Computed values

crystal & system & functional & remark & result \\
\hline
amorphous SiO2 surface with an OH density of 4.1 nm⁻² & reaction O-H* + RuCp2 → O-Ru(C5H5)* + CpH (RuCp2 = bis(cyclopentadienyl)ruthenium) at a full inhibitor layer of bis(dimethylamino)dimethylsilane (bound by SiMe2(NMe2)2 + H* → SiC4H12N* + C2H7N; 2.1 per nm²), less one molecule per cell,, 1.45 nm² periodic slab model & r2SCAN+rVV10 & one patch of a glass that a learned potential made; the reference layer relaxed to a lower form; the slab has a lower form & length of the reacting H–C bond in the transition-state structure 1.37 angstrom; length of the reacting Ru–O bond in the transition-state structure 2.27 angstrom; length of the reacting O–H bond in the transition-state structure 1.22 angstrom; rTS(Ru–C), shortest of 5 reacting contacts 2.27 angstrom; transition-state Ru···C separation, maximum of 5 reacting pairs 2.98 angstrom \\
amorphous HfO2 surface with an OH density of 6.7 nm⁻² & reaction O-H* + Ru(tmm)(CO)3 → O-Ru(CO)3(tmm·H)* (Ru(tmm)(CO)3 = tricarbonyl(trimethylenemethane)ruthenium) at a full inhibitor layer of 3-hexyne (bound by hexyne + H* → C6H11*; 2.5 per nm²), 1.19 nm² periodic slab model & r2SCAN+rVV10 & one patch of a glass that a learned potential made & length of the reacting H–C bond in the transition-state structure 1.47 angstrom; length of the reacting Ru–O bond in the transition-state structure 2.32 angstrom; length of the reacting O–H bond in the transition-state structure 1.16 angstrom; length of the reacting Ru–C bond in the transition-state structure 3.22 angstrom \\